Computed values

| Formula | Space group | System | Method | Remark | Formation energy per atom [eV atom⁻¹] |
|---|---|---|---|---|---|
| vacancy-ordered double perovskite Cs2SnI6 | - | - | PBEsol+D3 | doubtful: it includes the strain energy of another functional's geometry | -1.46 |
| ordered W0.5Mo0.5O3 | No. 99 | - | revPBE | - | -1.91 |
| TaSnSe4 | No. 10 | - | DFT (LDA) | doubtful: it includes the strain energy of another functional's geometry | -0.53 |
| Pt3PdGeSi3 | No. 6 | - | LAK | doubtful: it includes the strain energy of another functional's geometry | -0.50 |
| CdI2-type HfS2 | - | freestanding sheet, thickness 1 layer | rev-vdW-DF2 | - | -1.69 |
| In2B2AsP3 | Fmm2 | - | MACE-MPA-0 (machine-learned potential) | doubtful: it relaxed to a cell whose proportions differ from the given one's by over 8% | 0.05 |
| Mo2Si3C5 | No. 44 | - | PET-MAD-S 1.6 (machine-learned potential) | - | 0.23 |
| SnPtS4 | No. 12 | - | PBE+D3(BJ) | - | -0.51 |